First-principles data

YbPd₂Pt in #123 by PBEsol → lowest optical phonon at the zone centre (negative if imaginary) 104.4 cm⁻¹
MgPdRuGe₂ in #119 by OFR2 → density of states within about 0.2 eV of the Fermi level 0.438 states/eV per atom
calcium ferrite-type CaAl₂O₄ in #62, (001) in-plane biaxial strain of -1.5% by rigid-ion Morse (force field) → energy relative to the unstrained cell 5.081 meV/atom, mean in-plane stress, positive in tension -5.923 GPa
K₂SnF₆ in #225 by PBEsol (remark: doubtful) → hole mass (harmonic mean over directions) 4.054 m_e
TlSbF₈ in #38 by LDA (remark: doubtful: it relaxed to a cell whose proportions differ from the given one's by over 8%) → calculated band gap 1.83 eV
V₂PdPtGe₂ in #26 by MACE-MPA-0 (machine-learned potential) (remark: not the ground state) → volume 14.9 Å³/atom
Ni4BSi in P4/mmm by r2SCAN → density 7.080 g/cm³, mean distance to the nearest neighbour 2.144 Å, lattice constant a 3.531 Å, lattice constant c 5.148 Å, mean distance from the Ni site to its 10 nearest neighbours 2.388 Å
ordered Mg₀.₂₅Hg₀.₇₅Se₀.₇₅Te₀.₂₅ in #25 by MACE-MPA-0 (machine-learned potential) → volume 25.3 Å³/atom
WCo4Ga3 in P4/mmm by HSE06 → volume 11.7 Å³/atom
HfNb₂Si₂C₅ in #156 by vdW-DF2 → formation energy -0.09 eV/atom
alpha-PbO2-type SnO₂ by r2SCAN → median energy of the optical transitions 9.631 eV
CoIn₂TiO₆ in #146 by CHGNet 0.3.0 (machine-learned potential) → bulk modulus 94 GPa
LiAlSe₂ in #122 by PET-MAD-S 1.6+D3(BJ) (machine-learned potential) → formation energy -1.27 eV/atom
Mg₂Y₃Sn in #164 by PBEsol → volume 25.8 Å³/atom
LiZr₄TiGe₄ in #83 by SevenNet-l3i5 (machine-learned potential) → lowest optical phonon at the zone centre (negative if imaginary) 85.00 cm⁻¹
Co₄Ni in #71 by MS-B86bl → net magnetic moment 1.55 μB/atom
FeBr₃ in #148, under 0.5 GPa pressure by rVV10 → volume 26.4 Å³/atom
ordered Hf₀.₂₅Zr₀.₇₅N in #12 by SCAN → density of states within about 0.2 eV of the Fermi level 0.307 states/eV per atom
PdCu in #166 by PBEsol → density of states within about 0.2 eV of the Fermi level 0.474 states/eV per atom, mean Fermi velocity 6.335 10⁵ m/s
BaFeS₂O₈ in #164, ε = +1.5% along [0001], all other strain components zero by HSE06 → calculated band gap 3.85 eV
C₂H₇N₃O₂ in #2, (010) in-plane biaxial strain of -1.2% by HSE06+D3 → calculated band gap 5.14 eV
TaIrCo₄ in #216, (001) in-plane biaxial strain of +0.75% by PBEsol → density of states within about 0.2 eV of the Fermi level 1.633 states/eV per atom, spin polarisation near the Fermi level -58.52 %, largest spin moment on one atom 1.284 μB, magnetocrystalline anisotropy (positive for an easy axis) 0.024 meV/atom, magnetocrystalline anisotropy per volume (positive for an easy axis) 0.321 MJ/m³, orbital moment of the most magnetic element 0.054 μB
Co₂P in #225 by PBEsol → density 7.474 g/cm³, mean distance to the nearest neighbour 2.206 Å, lattice constant a 5.095 Å, mean distance from the P site to its 6 nearest neighbours 2.206 Å; vs expt.: Co2P (C23, Pnma): density 7.5 g/cm³
Sr₄CaCu in #123 by r2SCAN → volume 43.0 Å³/atom
ordered Ba₀.₅Ca₀.₅Zn in #160 by vdW-DF-cx → density of states within about 0.2 eV of the Fermi level 0.837 states/eV per atom, mean Fermi velocity 3.220 10⁵ m/s
FeAlSe₃ in #36 by PBEsol → density 5.735 g/cm³, mean distance to the nearest neighbour 2.388 Å, lattice constant a 3.683 Å, lattice constant b 16.47 Å, lattice constant c 6.107 Å, mean distance from the Al site to its 7 nearest neighbours 2.723 Å
Zn2HgS2Te in I-4m2, at 1.5 GPa by HSE06 → volume 24.2 Å³/atom
2H delafossite AgAlO₂, sheared by +6.75% between the [0001] and [11-20] axes by HSE06 → mean electron effective mass 0.51 m_e
LaAlSiO in #186, under 5 GPa pressure by PBEsol → hole mass (harmonic mean over directions) 0.830 m_e
Cr₂PdTe₆ in #162, under uniaxial strain of -0.5% in the [11-20] direction by HSE06 → net magnetic moment 0.57 μB/atom
NdAlSi2 in P-3m1, +1.6% biaxial strain in the (0001) plane by HISS → density of states within about 0.2 eV of the Fermi level 0.254 states/eV per atom, spin polarisation near the Fermi level 2.08 %, largest spin moment on one atom 3.043 μB, energy relative to the unstrained cell 5.348 meV/atom, mean in-plane stress, positive in tension 2.568 GPa
Ga₅N₂PSb₂ in #160 by PET-MAD-S 1.6 (machine-learned potential) → formation energy -0.01 eV/atom